Simulation summary

compound	symmetry	system	method	surface formation energy [J m⁻²]
orthorhombic lanthanum bismuth telluride LaBiTe (100)	Pnma	12.0-Å-thick slab	PET-OMAD-S (machine-learned potential)	0.82
tetragonal ordered Ta2W0.5Mo2.5 (110)	P4/mmm	9.0-Å-thick slab	r²SCAN	2.97
La5Ga2	C2/c	(001) surface, 13.0 Å film	PET-OMAD-S (machine-learned potential)	0.84
orthorhombic molybdenum hemicarbide (001)	Pnnm	10.5-Å-thick slab	r²SCAN	3.21